First-principles data

| Crystal | Space group | Method | Result |
|---|---|---|---|
| TiNiCu2 | P21/m | SG4 | density of electronic states g(E) within roughly 0.2 eV on either side of the Fermi level 0.684 states/eV per atom |
| CaMnIrGe2 | No. 119 | HSE06 | density of electronic states g(E) within roughly 0.2 eV on either side of the Fermi level 0.340 states/eV per atom; spin polarization ratio near the Fermi energy 18.77 %; largest atomic spin magnetic moment 3.820 μ_B |
| InAl3N3Sb | No. 156 | rMS-RPBEl | density of electronic states g(E) within roughly 0.2 eV on either side of the Fermi level 0.133 states/eV per atom |
| MgSc2O | No. 166 | BEEF-vdW | density of electronic states g(E) within roughly 0.2 eV on either side of the Fermi level 0.679 states/eV per atom; average v_F 2.561 10⁵ m/s |